La2NiCu intermetallic [P4/mmm] | HSE | D(E) averaged from about 0.2 eV below to about 0.2 eV above EF: 0.600 states/eV per atom | mean magnitude of the group velocity on the Fermi surface: 6.513 10⁵ m/s
In2TeS [Ima2], +2.4% biaxial strain in the (001) plane, other dimensions held | PET-OMat-S (machine-learned potential) | ΔE vs. the undeformed cell: 4.810 meV/atom | mean in-plane stress (negative in compression): 0.990 GPa
ordered Ga0.625Al0.375Se0.875S0.125 [P3m1], P = 0.5 GPa | r²SCAN (remark: doubtful) | electron effective mass: 0.60 m0
K4Cd4As2BiSb [I4mm], in the K4Mg4As2BiSb lattice | HSE | theoretical bandgap: 0.6 eV
dizirconium carbide [P-3m1] | r²SCAN | bulk modulus B: 125 GPa
PbZn5Se6 (lead zinc selenide) [P3m1] | DFT-LDA | theoretical bandgap: 0.5 eV
triiron boride [I-42m], (100) in-plane biaxial strain of -3.6% | HSE | D(E) averaged from about 0.4 eV below to about 0.4 eV above EF: 0.318 states/eV per atom | spin polarisation near the Fermi level: -36.51 % | largest on-site spin moment: 3.019 μB
Li4Si2S5O [Cm] | HSE | theoretical minimum direct band gap: 2.242 eV | hole conductivity effective mass (directional harmonic mean): 0.795 m0
Sc4RuFe intermetallic [I422], P = 4 GPa | r²SCAN | bulk modulus B: 110 GPa
HoFe3B2 (holmium iron boride) [P6/mmm] | HSE | theoretical bandgap: 0.0 eV
Ga4NPAs2 [P3m1], P = 2 GPa | LAK | D(E) averaged from about 0.2 eV below to about 0.2 eV above EF: 0.048 states/eV per atom
InScCl6 (indium scandium chloride) [C2] | rev-vdW-DF2 | G_Hill: 8.48 GPa | Young's modulus (Voigt–Reuss–Hill average): 21.62 GPa | ν (Hill average): 0.274
RbTlHg2Sb2 [P-3m1] | HSE | V/N: 35 A^3/atom
VWTi2C4 (vanadium tungsten titanium carbide) [R-3m] | OFR2 | D(E) averaged from about 0.2 eV below to about 0.2 eV above EF: 0.386 states/eV per atom
K2PbBr6 [I4/m] | HSE | theoretical minimum direct band gap: 1.799 eV | median energy of optical excitations: 7.760 eV
hydrogen bromide phase III, (001) in-plane biaxial strain of -2.4% | HSE06@PBE | theoretical bandgap: 5.8 eV